Simulation summary

crystal  space group  case  functional  remark  result
NbO-type WN  -  C<sub>N</sub> defect, 1 in 12  r²SCAN  -  DOS near E<sub>F</sub> (about ±0.4 eV) 0.268 states/eV per atom
hexagonal Hf<sub>3</sub>Zr<sub>3</sub>FeBi<sub>2</sub>  P-62m  Ta<sub>Zr</sub> defect, 11.1% Ta  r²SCAN  -  DOS near E<sub>F</sub> (about ±0.4 eV) 0.726 states/eV per atom
cubic Ti<sub>6</sub>Pt<sub>7</sub>Al<sub>16</sub>  Fm-3m  Ga<sub>Al</sub> defect (13-fold site), 1 in 16  rVV10  -  DOS near E<sub>F</sub> (about ±0.4 eV) 0.338 states/eV per atom
cubic MgLaScIn  F-43m  -  GGA-PBEsol  -  DOS near E<sub>F</sub> (about ±0.4 eV) 0.792 states/eV per atom
rhombohedral CoTl<sub>2</sub>GeO<sub>6</sub>  R3  Pb<sub>Ge</sub> defect, 1 in 4  N12  -  DOS near E<sub>F</sub> (about ±0.4 eV) 0.334 states/eV per atom; spin polarisation in the vicinity of the Fermi level -63.95 %; net μ<sub>spin</sub> per cell 12.21 μ_B; maximum site-projected spin moment 2.511 μ_B
Pd3Au7  C2/m  neutral Pd vacancy (next to 10 Au and 2 Pd), 30-atom cell  r²SCAN  -  DOS near E<sub>F</sub> (about ±0.4 eV) 0.342 states/eV per atom
SnSi5C2  Pmm2  -  HSE  -  DOS near E<sub>F</sub> (about ±0.4 eV) 0.214 states/eV per atom
Zr2PtGa3  P63/mmc  neutral Zr-on-Pt antisite, 36-atom cell  HSE  -  DOS near E<sub>F</sub> (about ±0.4 eV) 0.587 states/eV per atom
trigonal Mg<sub>3</sub>RhPt<sub>2</sub>  P-3m1  neutral Va<sub>Rh</sub> defect, 48-atom cell  GGA-PBEsol  -  DOS near E<sub>F</sub> (about ±0.4 eV) 0.257 states/eV per atom
Y8Pt3PSe4  R-3m  neutral P-on-Pt antisite, 32-atom cell  r²SCAN  -  DOS near E<sub>F</sub> (about ±0.4 eV) 0.577 states/eV per atom
orthorhombic Mg<sub>2</sub>La<sub>4</sub>HgSn  Pmmm  -  r²SCAN+D3(BJ)  -  DOS near E<sub>F</sub> (about ±0.4 eV) 0.876 states/eV per atom
tetragonal MgRu<sub>4</sub>FeGa<sub>2</sub>  P4/mmm  Ge<sub>Ga</sub> defect (14-fold site), 1 in 8  GGA-PBEsol  not the ground state  DOS near E<sub>F</sub> (about ±0.4 eV) 0.812 states/eV per atom; spin polarisation in the vicinity of the Fermi level 9.21 %; net μ<sub>spin</sub> per cell 9.176 μ_B; maximum site-projected spin moment 2.358 μ_B
tetragonal RbMnAs  P4/nmm  neutral Va<sub>Rb</sub> defect, 24-atom cell  MGGAC  -  DOS near E<sub>F</sub> (about ±0.4 eV) 0.386 states/eV per atom; net μ<sub>spin</sub> per cell 0.000 μ_B; maximum site-projected spin moment 3.913 μ_B
hexagonal Co<sub>7</sub>Pd<sub>3</sub>  P-6m2  -  r²SCAN  -  DOS near E<sub>F</sub> (about ±0.4 eV) 0.867 states/eV per atom; spin polarisation in the vicinity of the Fermi level -68.10 %; maximum site-projected spin moment 2.079 μ_B
hexagonal Mg<sub>2</sub>Cu<sub>3</sub>Ga  P6<sub>3</sub>/mmc  -  mBEEF  doubtful  DOS near E<sub>F</sub> (about ±0.4 eV) 0.246 states/eV per atom
monoclinic SrY<sub>2</sub>Ag<sub>2</sub>Al<sub>7</sub>  C2/m  -  HSE  -  DOS near E<sub>F</sub> (about ±0.4 eV) 0.333 states/eV per atom
tetragonal CaMgSn<sub>6</sub>  P4/mmm  Ta<sub>Ca</sub> defect, 1 in 4  r²SCAN  -  DOS near E<sub>F</sub> (about ±0.4 eV) 0.430 states/eV per atom
monoclinic Ge<sub>5</sub>Si<sub>2</sub>C  Cm  neutral Va<sub>C</sub> defect, 32-atom cell  r²SCAN+SOC  -  DOS near E<sub>F</sub> (about ±0.4 eV) 0.149 states/eV per atom
rock-salt HfC  Fm-3m  Pd<sub>Hf</sub> defect, 6.25% Pd  GGA-PBEsol  -  DOS near E<sub>F</sub> (about ±0.4 eV) 0.164 states/eV per atom
orthorhombic AuAg<sub>5</sub>Zn<sub>6</sub>  Cmmm  -  SG4  -  DOS near E<sub>F</sub> (about ±0.4 eV) 0.243 states/eV per atom
CsCl-type VRu  -  La<sub>V</sub> defect, 1 in 16  HSE  -  DOS near E<sub>F</sub> (about ±0.4 eV) 0.698 states/eV per atom
hexagonal Ba<sub>2</sub>Sr<sub>3</sub>InGa<sub>5</sub>  P-6m2  Y<sub>Sr</sub> defect (14-fold site), 1 in 12  HSE  -  DOS near E<sub>F</sub> (about ±0.4 eV) 0.484 states/eV per atom
MnIr3  P-6m2  -  GGA-PBEsol  -  DOS near E<sub>F</sub> (about ±0.4 eV) 0.942 states/eV per atom
HgSnBi2  Fm-3m  Al substituting for Sn, 1 in 8  GGA-PBEsol  -  DOS near E<sub>F</sub> (about ±0.4 eV) 0.605 states/eV per atom
orthorhombic CaNi<sub>2</sub>Al<sub>2</sub>  Fmmm  -  GGA-PBEsol  -  DOS near E<sub>F</sub> (about ±0.4 eV) 0.564 states/eV per atom
Sc2CoAl8  P4/mmm  -  r²SCAN+rVV10  -  DOS near E<sub>F</sub> (about ±0.4 eV) 0.304 states/eV per atom
tetragonal Sr<sub>2</sub>PdAg  P4/mmm  -  r²SCAN  -  DOS near E<sub>F</sub> (about ±0.4 eV) 0.467 states/eV per atom
Ag2Cu3Al2  P3m1  In substituting for Al (site 3 of 4), 25% In  GGA-PBEsol  -  DOS near E<sub>F</sub> (about ±0.4 eV) 0.247 states/eV per atom
Sc<sub>2</sub>PTe<sub>2</sub>  -  Cl<sub>Te</sub> defect in a sheet, 12.5% Cl  N12-SX  -  DOS near E<sub>F</sub> (about ±0.4 eV) 0.299 states/eV per atom
ScPtZn  Cmcm  neutral Zn interstitial, 36-atom cell  r²SCAN  -  DOS near E<sub>F</sub> (about ±0.4 eV) 0.432 states/eV per atom
RuB  P-6m2  V substituting for Ru, 1 in 18  MS-PBEl  -  DOS near E<sub>F</sub> (about ±0.4 eV) 0.342 states/eV per atom
Hf2PdAl3  P63/mmc  neutral Hf vacancy, 36-atom cell  HSE  -  DOS near E<sub>F</sub> (about ±0.4 eV) 0.580 states/eV per atom